Calculated properties

Within r2SCAN, bixbyite In2O3 (No. 206) is found to have a distance between O and its 4th closest In neighbour of 2.23 angstrom and an O–In stretching force constant for the 4th nearest In atom of 3.3 eV/Å².
Within r2SCAN, O on the As site (O_{As}) in zinc-blende InAs (q = +1) is found to have a radial distance R of the 3 nearest In atoms from O of 2.23 angstrom and a distance between O and its 4th closest In neighbour of 3.40 angstrom.